Computed values

- La6ZnCuAl6Si4 [P-62m]: r2SCAN meta-GGA ΔEf -0.59 eV per atom
- CrPt2In [P4/mmm], (001)-plane biaxial strain: +2.4%, cell clamped out of plane: DFT (PBEsol) calculated Eg 0.00 eV
- CoPd5 [R32], pressure: 6 GPa: MS-PBEl electronic DOS in a window of about ±0.2 eV centered on the Fermi energy 1.208 states/eV per atom, spin polarization ratio near the Fermi energy -71.74 %, highest spin moment of any atom 2.318 Bohr magnetons
- KNiAu3C6N6 [P312]: DFT-LDA (remark: doubtful: it includes the strain energy of another functional's geometry) ΔEf 0.27 eV per atom
- Ta2MnPd9 [P4/mmm]: PET-OMat-S (machine-learned potential) V/N 15.5 Å3/atom
- ordered Mg0.5Hg0.25Zn0.25S [R3m]: DFT (PBEsol) minimum optical phonon frequency ω_min at the Γ point (imaginary modes negative) 28.84 cm-1
- Cs2CuAuCl2Br4 [I4/mmm]: HSE06 hybrid DFT ΔEf -1.13 eV per atom
- FeCo2Al3 [I4/mmm], I4/mmm ordering, 56% unlike pairs: r2SCAN meta-GGA ΔEf -0.42 eV per atom